Computed values

1. rhombohedral LaAlO3 [R-3c], Mg on Al's site next to Mg on Al's site: HSE06 (remark: the host may rearrange around Mg_Al–Mg_Al(+2); a level of Mg_Al–Mg_Al may be missing) binding energy (positive if they attract) (Mg_Al(+1) + Mg_Al(+1) → Mg_Al–Mg_Al(+2)) 0.49 eV